Calculated properties

ordered HgS<sub>0.25</sub>Se<sub>0.75</sub> (P3m1, No. 156), (0001) biaxial strain, ε = -1.2% by Stillinger-Weber (force field) => energy relative to the unstrained cell 2.302 meV/atom, mean in-plane stress, positive in tension -1.137 GPa
magnesium oxide (MgO) by r²SCAN+D3(BJ) => calculated band gap 5.89 eV; vs experiment: band gap = 7.8 eV (magnesia)